crystal	space group	theory	remark	result
monoclinic V2HfSr3O9	C2	r2SCAN+U	-	elastic constant (C44) 102 GPa; elastic constant (C55) 106 GPa; elastic constant (C66) 100 GPa; elastic constant (C15) -3.4 GPa; elastic constant (C25) 11.0 GPa; elastic constant (C35) 4.3 GPa
monoclinic Zn11YGe	C2/m	r2SCAN meta-GGA	-	elastic constant (C44) 62.7 GPa; elastic constant (C55) 45.7 GPa; elastic constant (C66) 36.5 GPa; elastic constant (C15) -3.0 GPa; elastic constant (C25) 5.4 GPa; elastic constant (C35) -7.0 GPa
monoclinic W2AlMnO8	Pc	r2SCAN+U	-	elastic constant (C11) 316 GPa; elastic constant (C12) 127 GPa; elastic constant (C13) 137 GPa; elastic constant (C22) 293 GPa; elastic constant (C23) 145 GPa; elastic constant (C33) 259 GPa
monoclinic CuY2P2O	C2/m	r2SCAN meta-GGA	-	elastic constant (C11) 227 GPa; elastic constant (C12) 78.0 GPa; elastic constant (C13) 43.0 GPa; elastic constant (C22) 205 GPa; elastic constant (C23) 75.9 GPa; elastic constant (C33) 140 GPa
cubic BiAuPd6	Fm-3m	r2SCAN meta-GGA	-	elastic constant (C11) 181 GPa; elastic constant (C12) 151 GPa; elastic constant (C44) 59.3 GPa
orthorhombic PtSc2S	Cmcm	r2SCAN meta-GGA	-	elastic constant (C44) 61.4 GPa; elastic constant (C55) 79.7 GPa; elastic constant (C66) 32.3 GPa
monoclinic C4H8BNaO4	C2/c	r2SCAN+rVV10	-	elastic constant (C46) -5.9 GPa
trigonal TiP2O6F2	P-3	r2SCAN+rVV10	-	elastic constant (C11) 107 GPa; elastic constant (C12) -15.5 GPa; elastic constant (C13) 21.9 GPa; elastic constant (C33) 30.8 GPa; elastic constant (C44) 20.7 GPa; elastic constant (C14) -7.4 GPa
La4Cu2O	I4/mmm	r2SCAN meta-GGA	-	elastic constant (C11) 99.8 GPa; elastic constant (C12) 37.2 GPa; elastic constant (C13) 49.3 GPa; elastic constant (C33) 97.3 GPa; elastic constant (C44) 16.9 GPa; elastic constant (C66) 28.5 GPa
tetragonal InIr2Si2	I4/mmm	r2SCAN meta-GGA	-	elastic constant (C11) 198 GPa; elastic constant (C12) 177 GPa; elastic constant (C13) 113 GPa; elastic constant (C33) 291 GPa; elastic constant (C44) 18.4 GPa; elastic constant (C66) 57.1 GPa
triclinic Cr2CuO6	P-1	r2SCAN+U	-	elastic constant (C45) 6.3 GPa; elastic constant (C46) -0.2 GPa; elastic constant (C56) -6.7 GPa
NaCl-type YAs	-	r2SCAN meta-GGA	-	elastic constant (C11) 190 GPa; elastic constant (C12) 27.5 GPa; elastic constant (C44) 45.6 GPa
La3SiTe2	Immm	r2SCAN+rVV10	-	elastic constant (C11) 101 GPa; elastic constant (C12) 14.8 GPa; elastic constant (C13) 59.3 GPa; elastic constant (C22) 154 GPa; elastic constant (C23) 17.3 GPa; elastic constant (C33) 97.4 GPa
tetragonal Zn4La3Ca	P4/mmm	r2SCAN meta-GGA	-	elastic constant (C11) 87.9 GPa; elastic constant (C12) 16.9 GPa; elastic constant (C13) 33.8 GPa; elastic constant (C33) 70.8 GPa; elastic constant (C44) 33.2 GPa; elastic constant (C66) 20.3 GPa
orthorhombic GeS	P2_12_12_1	r2SCAN meta-GGA	elastically unstable	elastic constant (C11) 66.1 GPa; elastic constant (C12) 4.3 GPa; elastic constant (C13) 0.9 GPa; elastic constant (C22) 52.1 GPa; elastic constant (C23) 9.6 GPa; elastic constant (C33) 47.4 GPa
monoclinic InSiTe3	C2/m	r2SCAN+rVV10	-	elastic constant (C11) 81.2 GPa; elastic constant (C12) 24.3 GPa; elastic constant (C13) 7.3 GPa; elastic constant (C22) 80.8 GPa; elastic constant (C23) 7.5 GPa; elastic constant (C33) 29.7 GPa
monoclinic Zn3Au2Ba2	C2/m	r2SCAN meta-GGA	-	elastic constant (C44) 28.1 GPa; elastic constant (C55) 18.2 GPa; elastic constant (C66) 14.0 GPa; elastic constant (C15) -4.3 GPa; elastic constant (C25) -0.1 GPa; elastic constant (C35) 3.3 GPa
orthorhombic InTiPt2	Pmmn	r2SCAN meta-GGA	-	elastic constant (C11) 284 GPa; elastic constant (C12) 106 GPa; elastic constant (C13) 153 GPa; elastic constant (C22) 349 GPa; elastic constant (C23) 115 GPa; elastic constant (C33) 290 GPa
Fe2Ni8Pd	C2/m	r2SCAN meta-GGA	-	elastic constant (C44) 131 GPa; elastic constant (C55) 66.8 GPa; elastic constant (C66) 130 GPa; elastic constant (C15) -17.5 GPa; elastic constant (C25) 3.5 GPa; elastic constant (C35) 22.9 GPa
orthorhombic In9Ni4Y11	Cmmm	r2SCAN meta-GGA	-	elastic constant (C44) 39.3 GPa; elastic constant (C55) 49.7 GPa; elastic constant (C66) 38.3 GPa
hexagonal PbCuYb	P6_3/mmc	r2SCAN meta-GGA	-	elastic constant (C11) 125 GPa; elastic constant (C12) 55.4 GPa; elastic constant (C13) 35.9 GPa; elastic constant (C33) 62.6 GPa; elastic constant (C44) 32.6 GPa
CaMgPd2In4	Amm2	r2SCAN meta-GGA	-	elastic constant (C11) 98.9 GPa; elastic constant (C12) 66.5 GPa; elastic constant (C13) 57.4 GPa; elastic constant (C22) 99.8 GPa; elastic constant (C23) 55.1 GPa; elastic constant (C33) 101 GPa
orthorhombic CrZn2N3	Cmc2_1	r2SCAN meta-GGA	-	elastic constant (C11) 276 GPa; elastic constant (C12) 119 GPa; elastic constant (C13) 117 GPa; elastic constant (C22) 270 GPa; elastic constant (C23) 124 GPa; elastic constant (C33) 282 GPa
tetragonal La2SrTe4	I-42d	r2SCAN+rVV10	-	elastic constant (C11) 97.2 GPa; elastic constant (C12) 23.4 GPa; elastic constant (C13) 24.4 GPa; elastic constant (C33) 95.8 GPa; elastic constant (C44) 23.0 GPa; elastic constant (C66) 21.2 GPa
orthorhombic RuMoNb3	Cmcm	r2SCAN meta-GGA	-	elastic constant (C44) 85.2 GPa; elastic constant (C55) 129 GPa; elastic constant (C66) 84.2 GPa
monoclinic WP5O15	P2_1/m	r2SCAN+U+rVV10	-	elastic constant (C11) 60.4 GPa; elastic constant (C12) 31.2 GPa; elastic constant (C13) 13.7 GPa; elastic constant (C22) 106 GPa; elastic constant (C23) 21.3 GPa; elastic constant (C33) 54.7 GPa
AgV2O6	C2/c	r2SCAN meta-GGA	elastically unstable	elastic constant (C46) 4.4 GPa
Y2ScIn3Se6	C2/m	r2SCAN+rVV10	-	elastic constant (C11) 81.0 GPa; elastic constant (C12) 21.9 GPa; elastic constant (C13) 28.0 GPa; elastic constant (C22) 81.0 GPa; elastic constant (C23) 27.6 GPa; elastic constant (C33) 81.2 GPa
SrMgRh	P4/nmm	r2SCAN meta-GGA	-	elastic constant (C11) 76.5 GPa; elastic constant (C12) 27.6 GPa; elastic constant (C13) 33.4 GPa; elastic constant (C33) 48.3 GPa; elastic constant (C44) 29.7 GPa; elastic constant (C66) 22.9 GPa
Ag2VF8	C2/m	r2SCAN+rVV10	-	elastic constant (C44) 4.9 GPa; elastic constant (C55) 16.1 GPa; elastic constant (C66) 0.4 GPa; elastic constant (C15) -9.0 GPa; elastic constant (C25) 0.3 GPa; elastic constant (C35) -27.9 GPa
Cu2BeSnSe4	I-4	r2SCAN meta-GGA	-	elastic constant (C16) 0.6 GPa
monoclinic NbGa4O8	C2/m	r2SCAN meta-GGA	-	elastic constant (C46) -10.5 GPa